Relaxed structures from a DFT study of interstitial F at the 90° Shockley partial in Ge (Fd-3m)

They can include metastable forms and reference structures, such as a clean host or a free molecule. Learned potentials proposed many of the starting structures, and made any amorphous part.

The defect in the dipole's cell (FGe576, net moment 1 μB), relaxed in r2SCAN:
577
Lattice="19.6666 -19.7399 -0.006 21.9507 19.7399 -0.0039 0 0 16.0607" pbc="T T T"
Ge 17.178 -13.573 0.038
Ge 24.108 -13.553 0.039
Ge 19.491 -12.744 0.033
Ge 26.374 -12.678 0.033
Ge 12.452 -10.296 0.028
Ge 19.459 -10.282 -0.007
Ge 7.799 -6.944 0.048
Ge 10.132 -6.045 0.044
Ge 33.232 -3.039 0.025
Ge 32.05 6.086 0.001
Ge 34.397 6.935 0.031
Ge 27.409 9.458 -0.003
Ge 29.747 10.293 0.023
Ge 15.844 12.707 0.03
Ge 22.721 12.738 0.027
Ge 18.134 13.517 0.008
Ge 25.031 13.565 0.039
Ge 18.067 15.953 0.032
Ge 21.942 -16.856 0.087
Ge 17.276 -16.034 0.081
Ge 10.123 -3.521 0.068
Ge 5.287 -2.868 0.104
Ge 32.959 -0.65 0.092
Ge 39.741 -0.426 0.114
Ge 37.424 0.411 0.099
Ge 36.916 2.847 0.082
Ge 9.037 3.032 0.116
Ge 4.543 3.733 0.095
Ge 24.934 16.026 0.077
Ge 20.317 16.845 0.066
Ge 2.606 0.424 0.178
Ge 4.955 -0.408 0.256
Ge 9.489 0.654 0.543
Ge 11.861 0.669 1.494
Ge 16.439 -0.418 1.772
Ge 30.065 -0.436 1.845
Ge 18.797 0.41 1.842
Ge 25.717 0.419 1.819
Ge 29.781 -10.209 1.946
Ge 32.1 -7.062 1.946
Ge 27.535 -6.15 1.943
Ge 20.762 -3.713 1.914
Ge 27.619 -3.702 1.924
Ge 13.728 -3.634 1.9
Ge 16.129 -2.869 1.899
Ge 23.094 -2.867 1.912
Ge 29.926 -2.913 1.941
Ge 23.366 -0.412 1.854
Ge 19.089 2.862 1.9
Ge 26.046 2.869 1.918
Ge 12.303 3.051 1.867
Ge 28.442 3.646 1.927
Ge 21.421 3.702 1.915
Ge 14.615 3.757 1.885
Ge 14.674 6.197 1.926
Ge 16.976 6.996 1.948
Ge 10.122 7.114 1.943
Ge 12.439 10.258 1.949
Ge 20.664 -13.564 2.044
Ge 15.942 -12.813 2.036
Ge 22.957 -12.729 2.039
Ge 15.941 -10.321 2.004
Ge 22.919 -10.272 1.999
Ge 18.277 -9.485 1.994
Ge 11.283 -9.431 2.034
Ge 25.211 -9.421 1.991
Ge 18.319 -7.012 1.956
Ge 25.234 -6.973 1.959
Ge 11.303 -6.92 2.039
Ge 20.651 -6.178 1.951
Ge 34.371 -6.193 2.032
Ge 13.66 -6.121 1.957
Ge 35.551 6.036 2.043
Ge 28.527 6.129 1.969
Ge 21.538 6.163 1.951
Ge 30.887 6.923 2.026
Ge 23.866 6.993 1.962
Ge 17.001 9.441 1.985
Ge 30.91 9.431 2.031
Ge 23.907 9.458 1.996
Ge 19.297 10.27 1.994
Ge 26.235 10.281 2.009
Ge 19.269 12.721 2.031
Ge 26.217 12.753 2.042
Ge 21.559 13.558 2.041
Ge 18.485 -16.86 2.086
Ge 20.775 -16.021 2.086
Ge 6.59 -6.145 2.061
Ge 6.515 -3.67 2.099
Ge 34.321 -3.738 2.089
Ge 36.634 -3.026 2.066
Ge 8.833 -2.769 2.114
Ge 33.083 2.75 2.063
Ge 5.691 2.898 2.113
Ge 35.554 3.504 2.067
Ge 7.911 3.832 2.111
Ge 7.852 6.265 2.051
Ge 21.462 16.014 2.08
Ge 23.749 16.851 2.094
Ge 36.623 -0.593 2.161
Ge 1.501 -0.424 2.181
F 34.882 -0.159 2.249
Ge 32.365 0.366 2.23
Ge 40.777 0.419 2.157
Ge 6.062 0.446 2.288
Ge 8.439 -0.325 2.479
Ge 12.927 -0.313 3.577
Ge 15.323 0.423 3.755
Ge 28.965 0.373 3.844
Ge 28.627 -7.019 3.946
Ge 30.941 -6.312 3.94
Ge 30.943 -3.909 3.931
Ge 17.275 -3.708 3.913
Ge 24.191 -3.703 3.928
Ge 19.634 -2.883 3.919
Ge 26.5 -2.878 3.922
Ge 12.561 -2.764 3.898
Ge 19.909 -0.427 3.858
Ge 26.667 -0.421 3.889
Ge 22.256 0.421 3.873
Ge 15.663 2.87 3.884
Ge 22.547 2.875 3.923
Ge 17.981 3.693 3.911
Ge 24.902 3.707 3.931
Ge 11.256 3.938 3.9
Ge 11.26 6.34 3.938
Ge 13.574 7.042 3.938
Ge 17.169 -13.581 4.045
Ge 19.483 -12.751 4.041
Ge 26.371 -12.685 4.046
Ge 12.446 -10.305 4.036
Ge 19.451 -10.29 4.006
Ge 26.338 -10.252 4.001
Ge 14.783 -9.467 4.006
Ge 21.762 -9.457 3.999
Ge 28.627 -9.437 3.956
Ge 14.819 -6.979 3.968
Ge 21.791 -6.999 3.965
Ge 17.171 -6.176 3.958
Ge 24.098 -6.158 3.961
Ge 29.535 2.796 3.976
Ge 18.087 6.152 3.951
Ge 25.018 6.172 3.967
Ge 34.383 6.922 4.046
Ge 20.4 6.985 3.963
Ge 27.369 6.979 3.982
Ge 20.438 9.443 3.998
Ge 13.577 9.462 3.958
Ge 27.408 9.461 4.014
Ge 15.867 10.272 3.991
Ge 22.748 10.276 4.009
Ge 29.748 10.292 4.041
Ge 15.84 12.709 4.034
Ge 22.721 12.737 4.045
Ge 21.941 -16.859 4.101
Ge 17.262 -16.042 4.071
Ge 24.105 -13.558 4.052
Ge 7.801 -6.945 4.063
Ge 10.133 -6.046 4.059
Ge 10.125 -3.522 4.082
Ge 33.152 -2.976 4.112
Ge 5.288 -2.869 4.119
Ge 36.899 2.836 4.074
Ge 9.039 3.032 4.131
Ge 31.982 3.563 4.104
Ge 4.542 3.73 4.109
Ge 32.032 6.071 4.068
Ge 18.127 13.522 4.06
Ge 25.031 13.564 4.056
Ge 18.053 15.961 4.115
Ge 24.935 16.024 4.095
Ge 20.305 16.846 4.101
Ge 39.687 -0.429 4.186
Ge 2.606 0.422 4.196
Ge 4.957 -0.408 4.27
Ge 37.338 0.399 4.254
Ge 32.549 -0.63 4.515
Ge 9.494 0.654 4.556
Ge 11.864 0.67 5.508
Ge 30.257 -0.671 5.606
Ge 16.439 -0.419 5.79
Ge 27.558 -3.765 5.93
Ge 20.76 -3.709 5.936
Ge 13.729 -3.635 5.914
Ge 29.859 -3.055 5.916
Ge 16.129 -2.869 5.915
Ge 23.088 -2.867 5.936
Ge 23.314 -0.41 5.911
Ge 18.797 0.408 5.863
Ge 25.635 0.438 5.905
Ge 19.088 2.86 5.917
Ge 12.303 3.053 5.883
Ge 21.42 3.701 5.935
Ge 14.615 3.757 5.899
Ge 14.674 6.198 5.941
Ge 15.987 -12.758 6.049
Ge 15.965 -10.284 6.018
Ge 22.909 -10.283 6.012
Ge 29.774 -10.218 5.961
Ge 18.293 -9.464 6.009
Ge 11.284 -9.434 6.048
Ge 25.199 -9.44 6.004
Ge 32.083 -7.081 5.957
Ge 18.327 -6.998 5.972
Ge 25.216 -6.999 5.971
Ge 20.655 -6.171 5.969
Ge 27.514 -6.197 5.952
Ge 34.355 -6.239 6.038
Ge 13.662 -6.123 5.971
Ge 26.021 2.882 5.954
Ge 28.412 3.677 5.977
Ge 21.537 6.162 5.968
Ge 28.514 6.15 6.002
Ge 16.974 6.999 5.96
Ge 23.866 6.993 5.98
Ge 10.119 7.107 5.958
Ge 16.998 9.445 5.995
Ge 23.908 9.457 6.013
Ge 12.43 10.244 5.964
Ge 19.298 10.263 6.014
Ge 26.236 10.28 6.027
Ge 18.47 -16.859 6.092
Ge 20.764 -16.024 6.094
Ge 13.661 -13.6 6.06
Ge 20.656 -13.569 6.056
Ge 22.949 -12.737 6.052
Ge 11.304 -6.921 6.053
Ge 6.592 -6.145 6.076
Ge 34.298 -3.806 6.089
Ge 6.518 -3.67 6.113
Ge 36.531 -2.911 6.092
Ge 8.835 -2.769 6.128
Ge 33.354 2.801 6.096
Ge 5.692 2.897 6.127
Ge 35.689 3.664 6.08
Ge 7.911 3.83 6.126
Ge 7.849 6.261 6.065
Ge 30.876 6.941 6.065
Ge 30.908 9.442 6.056
Ge 19.272 12.712 6.059
Ge 26.219 12.752 6.058
Ge 21.559 13.559 6.058
Ge 21.464 16.015 6.102
Ge 23.75 16.852 6.111
Ge 36.132 -0.464 6.223
Ge 1.505 -0.423 6.199
Ge 40.782 0.423 6.183
Ge 6.068 0.446 6.3
Ge 33.738 0.355 6.38
Ge 8.443 -0.325 6.492
Ge 12.927 -0.313 7.592
Ge 29.251 0.318 7.684
Ge 26.853 -0.416 7.826
Ge 15.322 0.424 7.772
Ge 30.945 -3.917 7.933
Ge 17.274 -3.705 7.933
Ge 24.209 -3.692 7.945
Ge 19.631 -2.88 7.94
Ge 26.524 -2.865 7.929
Ge 12.562 -2.764 7.913
Ge 19.893 -0.424 7.893
Ge 22.232 0.425 7.92
Ge 29.625 2.775 7.936
Ge 15.66 2.872 7.9
Ge 22.539 2.878 7.948
Ge 17.978 3.693 7.925
Ge 11.255 3.937 7.916
Ge 19.459 -10.28 8.022
Ge 26.337 -10.253 8.016
Ge 14.791 -9.457 8.022
Ge 21.77 -9.451 8.016
Ge 28.627 -9.44 7.973
Ge 14.822 -6.972 7.985
Ge 21.8 -6.991 7.981
Ge 28.628 -7.022 7.962
Ge 30.944 -6.318 7.959
Ge 17.174 -6.172 7.975
Ge 24.11 -6.15 7.975
Ge 24.893 3.714 7.964
Ge 18.085 6.151 7.963
Ge 25.013 6.178 7.992
Ge 11.259 6.339 7.954
Ge 13.573 7.041 7.954
Ge 20.398 6.982 7.979
Ge 27.363 6.988 8.011
Ge 20.438 9.439 8.015
Ge 13.576 9.461 7.974
Ge 27.407 9.467 8.037
Ge 15.868 10.267 8.006
Ge 22.747 10.276 8.024
Ge 15.838 12.702 8.045
Ge 21.938 -16.857 8.111
Ge 17.286 -16.029 8.095
Ge 17.182 -13.567 8.063
Ge 24.104 -13.558 8.066
Ge 19.493 -12.742 8.059
Ge 26.37 -12.686 8.061
Ge 12.452 -10.291 8.055
Ge 7.801 -6.94 8.081
Ge 10.135 -6.045 8.073
Ge 10.126 -3.522 8.097
Ge 33.171 -3.013 8.11
Ge 5.291 -2.867 8.133
Ge 36.928 2.868 8.099
Ge 9.037 3.032 8.146
Ge 32.072 3.532 8.081
Ge 4.54 3.73 8.121
Ge 32.065 6.054 8.067
Ge 34.403 6.944 8.063
Ge 29.747 10.3 8.062
Ge 22.724 12.737 8.059
Ge 18.111 13.556 8.056
Ge 25.033 13.565 8.07
Ge 18.019 16.009 8.098
Ge 24.939 16.025 8.108
Ge 20.288 16.855 8.105
Ge 39.636 -0.424 8.168
Ge 2.621 0.426 8.204
Ge 37.272 0.406 8.196
Ge 4.966 -0.407 8.282
Ge 32.726 -0.629 8.498
Ge 9.494 0.654 8.571
Ge 11.863 0.67 9.523
Ge 30.377 -0.635 9.603
Ge 16.43 -0.417 9.811
Ge 27.598 -3.733 9.939
Ge 13.727 -3.633 9.932
Ge 29.915 -3.021 9.924
Ge 16.127 -2.868 9.933
Ge 23.105 -2.86 9.95
Ge 23.4 -0.408 9.899
Ge 18.783 0.413 9.888
Ge 25.768 0.418 9.867
Ge 19.081 2.865 9.936
Ge 12.302 3.052 9.898
Ge 14.613 3.759 9.917
Ge 15.971 -10.275 10.034
Ge 22.919 -10.274 10.028
Ge 29.774 -10.219 9.978
Ge 18.3 -9.457 10.025
Ge 25.209 -9.429 10.02
Ge 32.087 -7.081 9.977
Ge 18.334 -6.992 9.988
Ge 25.232 -6.983 9.986
Ge 20.664 -6.165 9.985
Ge 27.533 -6.174 9.967
Ge 13.662 -6.119 9.988
Ge 20.772 -3.703 9.951
Ge 26.065 2.871 9.951
Ge 28.47 3.636 9.958
Ge 21.412 3.703 9.954
Ge 28.537 6.123 10.001
Ge 14.671 6.2 9.959
Ge 21.533 6.162 9.985
Ge 16.975 6.993 9.974
Ge 23.859 6.999 9.998
Ge 10.118 7.107 9.975
Ge 17.001 9.436 10.006
Ge 23.905 9.462 10.029
Ge 12.431 10.244 9.983
Ge 19.294 10.273 10.02
Ge 26.232 10.288 10.043
Ge 18.488 -16.853 10.108
Ge 20.776 -16.018 10.112
Ge 13.672 -13.589 10.078
Ge 20.665 -13.562 10.072
Ge 15.997 -12.748 10.066
Ge 22.957 -12.729 10.068
Ge 11.287 -9.427 10.065
Ge 11.304 -6.917 10.07
Ge 34.363 -6.246 10.053
Ge 6.591 -6.138 10.091
Ge 34.31 -3.815 10.1
Ge 6.519 -3.666 10.127
Ge 36.539 -2.896 10.105
Ge 8.836 -2.768 10.143
Ge 33.385 2.781 10.112
Ge 5.687 2.897 10.142
Ge 35.705 3.677 10.098
Ge 7.907 3.83 10.141
Ge 7.848 6.261 10.081
Ge 30.897 6.925 10.064
Ge 30.916 9.434 10.065
Ge 19.264 12.727 10.054
Ge 26.218 12.758 10.074
Ge 21.557 13.561 10.066
Ge 21.46 16.017 10.102
Ge 23.748 16.853 10.117
Ge 1.504 -0.421 10.19
Ge 36.201 -0.44 10.239
Ge 40.782 0.426 10.152
Ge 6.071 0.448 10.314
Ge 33.824 0.34 10.412
Ge 8.444 -0.324 10.508
Ge 12.92 -0.312 11.61
Ge 29.347 0.307 11.747
Ge 26.918 -0.41 11.848
Ge 15.312 0.424 11.79
Ge 17.28 -3.702 11.947
Ge 26.55 -2.852 11.943
Ge 12.558 -2.764 11.931
Ge 19.921 -0.422 11.892
Ge 22.277 0.421 11.907
Ge 15.658 2.871 11.917
Ge 17.974 3.697 11.945
Ge 11.254 3.937 11.931
Ge 19.466 -10.274 12.038
Ge 26.341 -10.247 12.033
Ge 14.795 -9.452 12.038
Ge 21.777 -9.444 12.031
Ge 28.631 -9.431 11.989
Ge 14.825 -6.968 12
Ge 21.809 -6.984 11.996
Ge 28.637 -7.01 11.979
Ge 30.952 -6.3 11.977
Ge 17.178 -6.168 11.99
Ge 24.121 -6.142 11.991
Ge 30.968 -3.896 11.957
Ge 24.229 -3.684 11.957
Ge 19.639 -2.877 11.952
Ge 29.648 2.773 11.957
Ge 22.552 2.876 11.952
Ge 24.909 3.706 11.957
Ge 18.082 6.157 11.982
Ge 25.019 6.172 11.995
Ge 11.258 6.34 11.971
Ge 13.571 7.047 11.973
Ge 20.396 6.986 11.992
Ge 27.37 6.979 12.004
Ge 20.437 9.442 12.022
Ge 13.573 9.468 11.996
Ge 27.409 9.462 12.041
Ge 15.873 10.254 12.018
Ge 22.745 10.279 12.038
Ge 21.938 -16.855 12.131
Ge 17.301 -16.019 12.111
Ge 17.192 -13.558 12.079
Ge 24.106 -13.554 12.084
Ge 19.502 -12.735 12.075
Ge 26.372 -12.682 12.078
Ge 12.456 -10.285 12.07
Ge 7.799 -6.939 12.091
Ge 10.133 -6.045 12.09
Ge 10.123 -3.522 12.114
Ge 33.206 -3.014 12.125
Ge 5.29 -2.867 12.146
Ge 36.949 2.875 12.112
Ge 32.091 3.535 12.086
Ge 4.54 3.732 12.14
Ge 32.075 6.057 12.078
Ge 34.411 6.952 12.079
Ge 29.746 10.302 12.065
Ge 15.85 12.683 12.052
Ge 22.722 12.739 12.069
Ge 18.12 13.548 12.064
Ge 25.031 13.567 12.084
Ge 18.035 15.999 12.098
Ge 24.937 16.027 12.119
Ge 20.302 16.852 12.113
Ge 39.707 -0.422 12.162
Ge 2.615 0.426 12.206
Ge 37.383 0.423 12.175
Ge 9.036 3.033 12.162
Ge 4.962 -0.406 12.292
Ge 32.802 -0.62 12.496
Ge 9.488 0.655 12.59
Ge 11.857 0.67 13.542
Ge 30.484 -0.624 13.712
Ge 16.438 -0.418 13.818
Ge 13.728 -3.634 13.947
Ge 29.93 -2.996 13.948
Ge 16.128 -2.868 13.946
Ge 23.404 -0.407 13.908
Ge 18.796 0.41 13.887
Ge 25.77 0.42 13.869
Ge 19.088 2.863 13.946
Ge 12.301 3.052 13.914
Ge 28.449 3.655 13.95
Ge 14.612 3.758 13.932
Ge 22.92 -10.271 14.045
Ge 29.775 -10.212 13.995
Ge 18.303 -9.454 14.041
Ge 25.212 -9.423 14.037
Ge 32.081 -7.056 14.006
Ge 18.336 -6.99 14.003
Ge 25.238 -6.977 14.003
Ge 20.666 -6.162 13.998
Ge 27.54 -6.162 13.985
Ge 13.662 -6.121 14.004
Ge 20.778 -3.701 13.963
Ge 27.612 -3.72 13.959
Ge 23.114 -2.858 13.961
Ge 26.057 2.873 13.956
Ge 21.421 3.704 13.961
Ge 28.528 6.136 14.005
Ge 14.672 6.198 13.973
Ge 21.537 6.164 13.995
Ge 16.973 7.001 13.996
Ge 23.866 6.994 14.007
Ge 10.119 7.112 13.991
Ge 16.998 9.446 14.031
Ge 23.907 9.458 14.041
Ge 12.427 10.263 14.005
Ge 19.298 10.263 14.032
Ge 18.48 -16.855 14.134
Ge 20.771 -16.018 14.134
Ge 13.683 -13.579 14.093
Ge 20.664 -13.561 14.091
Ge 16.005 -12.743 14.082
Ge 22.957 -12.728 14.086
Ge 15.975 -10.272 14.05
Ge 11.287 -9.43 14.081
Ge 11.304 -6.919 14.086
Ge 34.379 -6.278 14.061
Ge 6.59 -6.144 14.106
Ge 34.342 -3.862 14.09
Ge 6.514 -3.669 14.143
Ge 36.563 -2.928 14.109
Ge 33.404 2.813 14.119
Ge 35.723 3.691 14.113
Ge 7.849 6.264 14.098
Ge 30.883 6.947 14.056
Ge 30.91 9.447 14.069
Ge 26.235 10.28 14.053
Ge 19.275 12.71 14.058
Ge 26.217 12.753 14.087
Ge 21.561 13.559 14.081
Ge 21.469 16.015 14.112
Ge 23.754 16.854 14.132
Ge 8.832 -2.769 14.159
Ge 36.335 -0.463 14.183
Ge 1.525 -0.419 14.208
Ge 40.814 0.429 14.166
Ge 5.689 2.898 14.158
Ge 7.909 3.832 14.158
Ge 6.058 0.446 14.332
Ge 34.043 0.407 14.286
Ge 8.435 -0.325 14.524
Ge 12.925 -0.313 15.623
Ge 29.293 0.351 15.739
Ge 15.321 0.424 15.8
Ge 12.559 -2.764 15.944
Ge 19.913 -0.424 15.901
Ge 26.885 -0.414 15.865
Ge 22.262 0.422 15.909
Ge 15.662 2.871 15.929
Ge 11.254 3.938 15.947
Ge 26.345 -10.242 16.049
Ge 21.771 -9.449 16.048
Ge 28.634 -9.421 16.006
Ge 14.822 -6.974 16.016
Ge 21.805 -6.989 16.011
Ge 28.639 -6.997 16
Ge 30.947 -6.256 16.012
Ge 17.174 -6.173 16.004
Ge 24.116 -6.145 16.006
Ge 30.957 -3.836 16.001
Ge 17.277 -3.706 15.959
Ge 24.225 -3.687 15.974
Ge 19.636 -2.879 15.963
Ge 26.546 -2.856 15.964
Ge 29.602 2.809 15.953
Ge 22.551 2.876 15.965
Ge 17.98 3.694 15.956
Ge 24.909 3.704 15.97
Ge 18.087 6.153 15.995
Ge 25.019 6.17 16.01
Ge 11.259 6.34 15.985
Ge 13.573 7.043 15.985
Ge 20.399 6.986 16.007
Ge 27.371 6.975 16.023
Ge 20.437 9.444 16.041
Ge 13.577 9.464 16.005
Ge 15.869 10.271 16.047
Ge 14.789 -9.461 16.053
Ge 32.016 3.584 16.05
Ge 22.747 10.277 16.053
